Computed values

We ran r2SCAN+rVV10 on MnUSe4 (P2/m, monoclinic) and found that its states at Fermi level with spin-orbit coupling is 0.30 per eV per atom.

When AuTl2 (I4/mcm, tetragonal) is calculated with DFT-r2SCAN, the states at Fermi level with spin-orbit coupling is 0.41 per eV per atom.

When Y2MgIr4Ge3 (P-4m2, tetragonal) is calculated with DFT-r2SCAN, the states at Fermi level with spin-orbit coupling is 0.51 per eV per atom.

We ran r2SCAN+rVV10 on Ho2Te5 (Cmcm, orthorhombic) and found that its states at Fermi level with spin-orbit coupling is 0.16 per eV per atom.